Calculated properties

ordered Mg0.5Zn0.5O (P3m1, trigonal), pressurized to 6 GPa
functional: PBEsol+U
average volume per atom: 11 Å3/atom

ScHfCo2 (P4/mmm, tetragonal), P4/mmm atomic arrangement with 67% mixed pairs
functional: DFT-PBE
ΔHf: -0.4 eV atom⁻¹

H2FeO2, sheet
functional: WC
largest atomic spin magnetic moment: 3.535 μB

ordered Ta0.75Nb0.25Co2 (R3m, rhombohedral), magnetic ordering: ferromagnetic
functional: DFT-r2SCAN
total magnetic moment per atom: 1.0 μB per atom

Ti2MoFe (P2/m), -2% uniaxial strain along [001]
functional: DFT-PBE
unit-cell parameter a: 2.790 Å
unit-cell parameter b: 4.156 Å
lattice parameter c: 5.038 Å
crystal density: 7.110 g/cm³
average nearest-neighbour interatomic distance: 2.565 Å
min. Mo–1NN distance: 2.603 Å

CdZn5S3Se3 (Cm, monoclinic), (001) plane strained biaxially by -0.5%
functional: DFT-PBE
hole conductivity effective mass (directional harmonic mean): 0.338 m₀

ordered Si0.5Sn0.25Ge0.25 (P-4m2, tetragonal)
functional: MACE-MPA-0 (machine-learned potential)
Hill shear modulus: 29.95 GPa
Hill-averaged Young's modulus: 78.66 GPa
elastic stiffness constant C11: 112.8 GPa
elastic stiffness constant C12: 40.37 GPa
elastic stiffness constant C13: 55.94 GPa
elastic stiffness constant C33: 101.6 GPa

cubic Laves phase CaPt2
functional: DFT-PBEsol
average volume per atom: 18 Å3/atom

SrCaAsI (Pmm2, orthorhombic)
functional: AM05
calculated minimum direct energy gap: 1.125 eV

hexagonal La2O2S (P-3m1)
functional: MACE-MPA-0 (machine-learned potential)
remark: without LO-TO splitting
top zone-centre optical mode: 374 cm-1

Al4As3PO16 (I-4), -3% uniaxial strain along [001]
functional: HSE06@PBE
calculated energy gap: 6.3 eV

LuAlO3 (R3m, rhombohedral)
functional: PBE0@PBE
calculated minimum direct energy gap: 6.203 eV

Cd2SO4 (P2/c, monoclinic)
functional: revPBE
effective mass of electrons: 0.36 m₀

BaSrHf2O6 (I-42m), -2% biaxial strain in the (110) plane
functional: DFT-PBE
strain energy: 13.76 meV/atom
average in-plane stress (tensile positive): -7.738 GPa

TiSiO4 (Cmmm, orthorhombic), +0.8% uniaxial strain parallel to [100]
functional: DFT-PBE
distance from silicon to the furthest atom in its first coordination sphere: 1.844 Å
average strain perpendicular to the loading direction: -0.126 %

Ag3VO4 (P-1, triclinic)
functional: DFT-PBEsol
remark: doubtful: it relaxed to a cell whose proportions differ from the given one's by over 8%
hole conductivity effective mass (directional harmonic mean): 1.092 m₀